At the r²SCAN+rVV10 level, CsAgBr2 (Cmcm, orthorhombic) shows a single-crystal elastic constant C11 of 27.4 GPa, a single-crystal elastic constant C12 of 19.9 GPa, a single-crystal elastic constant C13 of 16.2 GPa, a single-crystal elastic constant C22 of 38.2 GPa, a single-crystal elastic constant C23 of 14.8 GPa and a single-crystal elastic constant C33 of 35.7 GPa.